Calculations on PdIn2Te3 (Immm) with PBEsol yield a formation energy of -0.29 eV per atom.
Calculations on LaNiGeN (P4/nmm) with r2SCAN (remark: the magnetic order is undecided) yield a largest atomic moment of 0.35 μB, a magnetisation of 0.00 T, a size of the spin polarisation at Fermi level of 0.0 % and a lead of parallel spins over the best other order of -3 meV per magnetic atom.
With r²SCAN+rVV10, we obtain for HgReO4 (R-3) a volume of 18.7 Å³ per atom.
With r²SCAN+rVV10, we obtain for In3Se4 (R-3m) a share of sunlight that a flat surface absorbs of 62 %, a plasmonic quality −ε1/ε2 at 633 nm of 0.00 and a reflectance at 633 nm of 25 %.
With r²SCAN+rVV10, we obtain for LuTeI (Pmmn) a lowest optical vibration at Γ of 44 cm⁻¹ and a highest vibration at Γ, with the longitudinal shift of 180 cm⁻¹.
Calculations on Y2B3C5 (Amm2) with anisotropic Eliashberg theory in PBEsol yield a superconducting temperature by anisotropic Eliashberg theory of 4.5 K.
Experimentally, TlInSe2 (I4/mcm) has a smallest direct gap of 1.36 eV (TlSe type, single crystal, forbidden direct transition, extrapolated to zero pressure, optical absorption). Calculations on tetragonal TlInSe2 (I4/mcm) with HSE06 yield a calculated least direct gap of 1.21 eV.
Calculations on LiSbS2 (C2/m) with r²SCAN+rVV10 yield a density of 3.64 g/cm³ and a cohesive energy of 3.43 eV/atom.
Calculations on La2IO6Cl (P21212) (element: I) with r²SCAN, harmonic yield a lowest optical phonon at Γ (negative if imaginary) by r2SCAN of 20 cm⁻¹, a highest phonon at Γ without the LO shift by r2SCAN of 732 cm⁻¹, a lowest phonon among the waves that double the cell (negative if imaginary) by r2SCAN of 17 cm⁻¹, a most imaginary phonon (negative, or 0 if there is none) by r2SCAN of 0 cm⁻¹, a top of the phonon spectrum by r2SCAN of 760 cm⁻¹ and a mean phonon frequency by r2SCAN of 322 cm⁻¹.
With r²SCAN+rVV10, we obtain for NaRaF3 (I4/mcm) a density of 6.50 g/cm³ and a cohesive energy of 4.73 eV/atom.
With PBEsol, we obtain for LuAu4 (I4/m) a logarithmic mean energy of the phonons that couple of 9.2 meV and a product of λ and the phonons' mean square energy of 24 meV².
With DD-r²SCANH with spin-orbit coupling, we obtain for CaTeO3 (Pnma) a calculated band gap of 5.78 eV.
Calculations on Sr2PdTiO6 (P63/mmc) with r2SCAN yield an electronic permittivity of 6.15, a lowest optical vibration of -108 cm⁻¹, a highest vibration at Γ, with the longitudinal shift of 841 cm⁻¹, a largest principal refractive index of 2.62 and a largest principal Born charge of Ti of 8.18 e.
With r²SCAN+rVV10, we obtain for LuBeAlC2 (P3m1) a volume of 11.0 Å³ per atom.
Calculations on ZrGaAl2 (I4/mmm) with r2SCAN yield a net magnetic moment of 0.00 μB per atom.
Calculations on Pd3TlPbS2 (R-3m) with r2SCAN yield a net magnetic moment of 0.00 μB per atom.
With r²SCAN+rVV10, we obtain for tetragonal BaNi2As2 a net magnetic moment of 0.00 μB per atom.
With r2SCAN, we obtain for K3BaMgSi (P4/nmm) a density of 1.63 g/cm³, a cohesive energy of 2.03 eV/atom and a states at Fermi level of 0.511 per eV per atom.
Calculations on Rb2ZrPdAs2 (P42/nmc) with r²SCAN+rVV10 yield a formation energy of -0.82 eV per atom.
Calculations on Li6Zr4S11 (P-1) with r2SCAN yield an electronic permittivity of 7.42, a lowest optical vibration at Γ of 74 cm⁻¹, a highest vibration at Γ, with the longitudinal shift of 435 cm⁻¹ and a mean frequency of the polar vibrations of 89 cm⁻¹.
Calculations on CsHfF5 (C2/m) with r²SCAN, of the electrons alone, at long wavelengths yield a refractive index of 1.480 and a birefringence of 0.044.
Calculations on Li2Ti4N5 (P-3m1) with r2SCAN yield a volume of 9.1 Å³ per atom.
With HSE06, we obtain for BeCN2 (Cm) a net magnetic moment of 0.00 μB per atom.
Calculations on Li2CuN (P-3m1) (temperature: 300) with PET-OMAD, anharmonic (SCPH), static frequency at 300 K, on a structure that the potential relaxed and DFT didn't yield a static frequency of the lowest optical mode at Γ at 300 K by SCPH in a learned potential of 196 cm⁻¹.